Simulation summary

trigonal YAl3S6 in P-31c, #163 was studied in DFT-r2SCAN, where its net moment equals 0.00 μB/atom.